{"formula": "an isolated pair of neutral P and W atoms", "case": "lowest electronic state found, the interaction energy over the bare nuclei's repulsion", "xc": "scalar-relativistic r²SCAN", "remark": "not checked against measurements", "screening function Φ(R = 0.6 Å)": 0.0318, "screening function Φ(R = 0.7 Å)": 0.0219, "screening function Φ(R = 0.8 Å)": 0.0154}
{"formula": "an isolated pair of neutral Rh and Cs atoms", "case": "lowest electronic state found, the interaction energy over the bare nuclei's repulsion", "xc": "scalar-relativistic r²SCAN", "remark": "not checked against measurements", "screening function Φ(R = 0.35 Å)": 0.0896, "screening function Φ(R = 0.4 Å)": 0.0709, "screening function Φ(R = 0.45 Å)": 0.0577, "screening function Φ(R = 0.5 Å)": 0.0476, "screening function Φ(R = 0.6 Å)": 0.0324, "screening function Φ(R = 0.7 Å)": 0.0218}
{"formula": "an isolated pair of neutral P and Tc atoms", "case": "lowest electronic state found, the interaction energy over the bare nuclei's repulsion", "xc": "scalar-relativistic r²SCAN", "remark": "not checked against measurements", "screening function Φ(R = 0.2 Å)": 0.250, "screening function Φ(R = 0.25 Å)": 0.191, "screening function Φ(R = 0.3 Å)": 0.150, "screening function Φ(R = 0.35 Å)": 0.122, "screening function Φ(R = 0.4 Å)": 0.0996, "screening function Φ(R = 0.45 Å)": 0.0800}
{"formula": "free pair of neutral helium and iodine atoms", "case": "lowest electronic state found, the interaction energy over the bare nuclei's repulsion", "xc": "scalar-relativistic r²SCAN", "remark": "not checked against measurements", "screening function Φ(R = 0.1 Å)": 0.465, "screening function Φ(R = 0.125 Å)": 0.402, "screening function Φ(R = 0.15 Å)": 0.353, "screening function Φ(R = 0.2 Å)": 0.282, "screening function Φ(R = 0.25 Å)": 0.227, "screening function Φ(R = 0.3 Å)": 0.182}
{"formula": "free pair of neutral helium and gallium atoms", "case": "lowest electronic state found, the interaction energy over the bare nuclei's repulsion", "xc": "scalar-relativistic r²SCAN", "remark": "not checked against measurements", "screening function Φ(R = 2.2 Å)": 0.000551, "screening function Φ(R = 2.4 Å)": 0.000323, "screening function Φ(R = 2.6 Å)": 0.000188, "screening function Φ(R = 2.8 Å)": 0.000109}
{"formula": "free pair of neutral selenium and lanthanum atoms", "case": "lowest electronic state found, the interaction energy over the bare nuclei's repulsion", "xc": "scalar-relativistic r²SCAN", "remark": "not checked against measurements", "screening function Φ(R = 0.3 Å)": 0.119, "screening function Φ(R = 0.35 Å)": 0.0946, "screening function Φ(R = 0.4 Å)": 0.0741, "screening function Φ(R = 0.45 Å)": 0.0588, "screening function Φ(R = 0.5 Å)": 0.0478, "screening function Φ(R = 0.6 Å)": 0.0329}
{"formula": "free pair of neutral cobalt and tungsten atoms", "case": "lowest electronic state found, the interaction energy over the bare nuclei's repulsion", "xc": "scalar-relativistic r²SCAN", "remark": "not checked against measurements", "screening function Φ(R = 0.7 Å)": 0.0170, "screening function Φ(R = 0.8 Å)": 0.0107, "screening function Φ(R = 0.9 Å)": 0.00690}
{"formula": "free pair of neutral lithium and tellurium atoms", "case": "lowest electronic state found, the interaction energy over the bare nuclei's repulsion", "xc": "scalar-relativistic r²SCAN", "remark": "not checked against measurements", "screening function Φ(R = 0.35 Å)": 0.142, "screening function Φ(R = 0.4 Å)": 0.117, "screening function Φ(R = 0.45 Å)": 0.0976, "screening function Φ(R = 0.5 Å)": 0.0828, "screening function Φ(R = 0.6 Å)": 0.0599, "screening function Φ(R = 0.7 Å)": 0.0427}
{"formula": "free pair of neutral bromine and krypton atoms", "case": "lowest electronic state found, the interaction energy over the bare nuclei's repulsion", "xc": "scalar-relativistic r²SCAN", "remark": "not checked against measurements", "screening function Φ(R = 1.3 Å)": 0.00385, "screening function Φ(R = 1.4 Å)": 0.00286, "screening function Φ(R = 1.5 Å)": 0.00216, "screening function Φ(R = 1.6 Å)": 0.00165, "screening function Φ(R = 1.8 Å)": 0.000927, "screening function Φ(R = 2 Å)": 0.000501}
{"formula": "free pair of neutral antimony and osmium atoms", "case": "lowest electronic state found, the interaction energy over the bare nuclei's repulsion", "xc": "scalar-relativistic r²SCAN", "remark": "not checked against measurements; lacks spin-orbit coupling, which matters here", "screening function Φ(R = 1.1 Å)": 0.00386, "screening function Φ(R = 1.2 Å)": 0.00272, "screening function Φ(R = 1.3 Å)": 0.00192, "screening function Φ(R = 1.4 Å)": 0.00133, "screening function Φ(R = 1.5 Å)": 0.000906, "screening function Φ(R = 1.6 Å)": 0.000589}
{"formula": "free pair of neutral hydrogen and potassium atoms", "case": "lowest electronic state found, the interaction energy over the bare nuclei's repulsion", "xc": "scalar-relativistic r²SCAN", "remark": "not checked against measurements", "screening function Φ(R = 0.6 Å)": 0.0936, "screening function Φ(R = 0.7 Å)": 0.0679, "screening function Φ(R = 0.8 Å)": 0.0511, "screening function Φ(R = 0.9 Å)": 0.0399, "screening function Φ(R = 1 Å)": 0.0307, "screening function Φ(R = 1.1 Å)": 0.0230}
{"formula": "an isolated pair of neutral N and Cr atoms", "case": "lowest electronic state found, the interaction energy over the bare nuclei's repulsion", "xc": "scalar-relativistic r²SCAN", "remark": "not checked against measurements", "screening function Φ(R = 1.4 Å)": -0.00176}